Calculated properties

At the DFT-PBEsol level, CuNbGe (I4/mmm) shows a volume of 14.5 Å³ per atom.